We ran r2SCAN on r2SCAN+rVV10 geometries on reacted EtOH (split into C2H5O (on C) and H (on C)) on diamond(100)-2×1, clean, symmetric-dimer model (surface concentration Γ = 0.99 nm⁻²) (remark: other products may be lower) and found that its change in vacuum level on adsorption (after minus before) is -0.65 eV. We ran r2SCAN on r2SCAN+rVV10 geometries on reacted AlMeCl2 (split into AlCl3 (with Cl from the slab, with no bond to the surface) and CH3 (on Si)) on Si(100)-(2×1), with one Cl on each dimer atom (coverage 0.85 per nm²) (remark: other products may be lower) and found that its change in vacuum level on adsorption (after minus before) is 0.22 eV. We ran r2SCAN on r2SCAN+rVV10 geometries on the adsorbed product of the step N-H* + TaCl5 → N-TaCl4* + HCl on β-Si₃N₄(0001) surface with 6.0 NH₂ and 6.0 NH groups per nm² (surface concentration Γ = 0.67 nm⁻²) (remark: the product may have lower forms) and found that its change in vacuum level on adsorption (after minus before) is 1.71 eV. We ran r2SCAN on r2SCAN+rVV10 geometries on intact adsorbed AlMe2Cl on α-quartz SiO₂(101̄0) with 7.6 vicinal OH/nm² (surface concentration Γ = 0.76 nm⁻²) and found that its change in vacuum level on adsorption (after minus before) is 0.34 eV.